DFT results

[PBEsol+D3(BJ)] 2H-silver aluminum oxide (remark: doubtful): m_h* (harmonic average over directions) = 2.321 m0
[PET-MAD-S 1.6 (machine-learned potential)] AlGaIn2Sb4 [Pmm2]: G_H = 23.27 GPa, Young's modulus E in the Hill approximation = 59.56 GPa, ν_H = 0.280, empirically predicted hardness H_V = 3.514 GPa, polycrystalline longitudinal sound velocity = 3.799 km s⁻¹, v_t (polycrystal) = 2.101 km s⁻¹